At the binary-encounter-Bethe (BEB) theory on G0W0 levels//ωB97X-D3(BJ) level, gaseous MoH2Cl3 (name: trichlorodihydridomolybdenum) (remark: not checked against measurements) shows a k_iz (Maxwellian, T_e = 2 eV) of 3.7e-16 m³/s, a k_iz (Maxwellian, T_e = 3 eV) of 3.3e-15 m³/s, a k_iz (Maxwellian, T_e = 5 eV) of 2.3e-14 m³/s and a k_iz (Maxwellian, T_e = 10 eV) of 1.2e-13 m³/s.
According to binary-encounter-Bethe (BEB) theory on G0W0 levels//ωB97X-D3(BJ), gaseous S2F10 (name: disulfur decafluoride) (remark: not checked against measurements) has a k_iz (Maxwellian, T_e = 2 eV) of 2.5e-17 m³/s, a k_iz (Maxwellian, T_e = 3 eV) of 4.8e-16 m³/s, a k_iz (Maxwellian, T_e = 5 eV) of 6.4e-15 m³/s and a k_iz (Maxwellian, T_e = 10 eV) of 5.8e-14 m³/s.